monoclinic HfO2 [P21/c], Mg on Hf's site next to Y on Hf's site; PBE0 (remark: the host may rearrange around Mg_Hf–Y_Hf(+2); the host may rearrange around Mg_Hf(+1); the host may rearrange around Y_Hf(+1)); complex binding energy for (Mg_Hf-Y_Hf)^+2 from Mg_Hf^+1 + Y_Hf^+1 (isolated defects minus complex) 0.78 eV